First-principles data

| Formula | Case | Method | Remark | Result |
|---|---|---|---|---|
| a-SiCN:H with 21 at.% H (modeled as Si46N32C26H28) | reaction Si-H + HBr → Si-Br + H2 of one molecule with one Si-H bond, at one 1.49 Å Si–H bond selected for a low transition-state energy, attacked Si coordinated by 1 H and 3 C, leaving H by 1 Si | r²SCAN+rVV10 | the glass is a bond-switching model; this glass's gap and easiest reactions may be those of defects | calculated E_LUMO − E_HOMO at Γ for the starting cell without the molecule 3.06 eV; calculated Eg (supercell, Γ, pre-reaction complex) 3.06 eV; calculated supercell bandgap at the Γ point in the transition state 2.78 eV; calculated Γ-point electronic gap of the cell in the reaction's final state 3.04 eV |
| a-Nb2O5 | reaction Nb-O + HBr → Nb-Br + H-O of one molecule with one Nb-O bond, one bond chosen for a low-lying TS, d(Nb–O) = 3.39 Å, ∠Nb–O–Nb = 113° and 134° from this bond, 5 O on the attacked Nb, 2 Nb on the leaving O | PBE0-D3(BJ) on r²SCAN+rVV10 geometries | a learned potential made the glass; the molecule falls apart with no barrier; the attacked bond doesn't fully break | calculated Γ-point electronic gap of the cell in the reaction's final state 3.98 eV |
| borosilicate glass with four B to 15 Si (modelled as Si30B8O72) | reaction Si-O + H2 → Si-H + H-O of one molecule with one Si-O bond, at one 1.63 Å bond picked as typical, with the attacked Si bonded to 4 O, and the leaving O to 2 Si at an angle of 126° to the bond | PBE0-D3(BJ) on r²SCAN+rVV10 geometries | the glass is a bond-switching model | calculated E_LUMO − E_HOMO at Γ for the starting cell without the molecule 8.24 eV; calculated Eg (supercell, Γ, pre-reaction complex) 8.31 eV; calculated supercell bandgap at the Γ point in the transition state 7.27 eV; calculated Γ-point electronic gap of the cell in the reaction's final state 7.99 eV |
| organosilicate glass (SiCOH) with CH3/Si = 1 (Si22C22O33H66 model) | reaction Si-O + H2S → Si-SH + H-O of one molecule with one Si-O bond, attack at the Si of one SiO3C1 unit, 1.64 Å bond picked for low saddle-point energy, leaving O shared by 2 Si with a bridging angle of 127° | PBE0-D3(BJ) on r²SCAN+rVV10 geometries | the glass is a bond-switching model | calculated E_LUMO − E_HOMO at Γ for the starting cell without the molecule 7.60 eV; calculated Eg (supercell, Γ, pre-reaction complex) 7.08 eV; calculated supercell bandgap at the Γ point in the transition state 6.59 eV; calculated Γ-point electronic gap of the cell in the reaction's final state 7.22 eV |
| non-crystalline SiC hydrogenated to 42 at.% H (cell formula Si40C44H60) | reaction Si-C + HBr → Si-Br + H-C of one molecule with one Si-C bond, at one 1.88 Å bond picked as typical, with the attacked Si bonded to 3 C and 1 Si, and the leaving C to 2 H and 2 Si at angles of 101°, 113° and 116° to the bond | PBE0-D3(BJ) on r²SCAN+rVV10 geometries | the glass is a bond-switching model | calculated E_LUMO − E_HOMO at Γ for the starting cell without the molecule 4.57 eV; calculated Eg (supercell, Γ, pre-reaction complex) 4.48 eV; calculated Γ-point electronic gap of the cell in the reaction's final state 4.54 eV |
| amorphous ZnSnO3 | reaction Zn-O + HCl → Zn-Cl + H-O of one molecule with one Zn-O bond, at one 1.93 Å bond picked as typical, with the attacked Zn bonded to 4 O, and the leaving O to 3 Zn and 1 Sn at angles of 110°, 119° and 126° to the bond | PBE0-D3(BJ) on r²SCAN+rVV10 geometries | a learned potential made the glass | calculated E_LUMO − E_HOMO at Γ for the starting cell without the molecule 3.16 eV |
| a-InGaZnO4 | reaction Zn-O + CH3OH → Zn-OCH3 + H-O of one molecule with one Zn-O bond, one representative 1.95 Å bond forming angles of 93°, 93° and 127° at O, with 4 O ligands on the attacked Zn and 2 Zn and 2 In on the leaving O | PBE0-D3(BJ) on r²SCAN+rVV10 geometries | a learned potential made the glass | calculated E_LUMO − E_HOMO at Γ for the starting cell without the molecule 3.34 eV |
| fluorinated silica glass (SiOF) at 7 at.% F (simulated as Si36F8O68) | reaction Si-O + HBr → Si-Br + H-O of one molecule with one Si-O bond, for a single 1.62 Å bond selected for its low transition-state energy, attacked Si coordinated by 1 F and 3 O, leaving O by 2 Si, Si–O–Si angle 122° | PBE0-D3(BJ) on r²SCAN+rVV10 geometries | the glass is a bond-switching model; the attacked bond doesn't fully break | calculated supercell bandgap at the Γ point in the transition state 6.45 eV; calculated Γ-point electronic gap of the cell in the reaction's final state 7.25 eV |